Nb3Ge5 [Immm], no spin by DFT-r2SCAN → mean atomic volume 16.7 Å^3/atom
FHMg₂MnO₁₉P₄Sc₂V₃ [P1, No. 1] by r2SCAN+U → net magnetic moment μ 0.00 μ_B/atom
SmS [Fm-3m] by the free ion's multiplets → theoretical free-ion effective moment per f ion at 300 K 1.6 μ_B
HNO₃Si₂ [I-42d, No. 122] by DFT-HSE06 → calculated electronic band gap 6.03 eV
Ca₂O₃Zn [Cmc2₁, No. 36] by DFT-r2SCAN → net magnetic moment μ 0.00 μ_B/atom
Fe₂MnO₄ [Imma, No. 74] by the RPA on the spins' coupling (on r2SCAN+U's orbitals) → RPA ferromagnetic stabilization energy -270 meV per magnetic atom
Ti6Sn5 [P63/mmc] by DFT-r2SCAN (remark: the magnetic order is undecided) → net magnetic moment μ 0.00 μ_B/atom
Ba₁₃S₃Se₉ [R3, No. 146] by r2SCANh → relative mass loss Δm/m_0 for the first Se removal step 27.4 %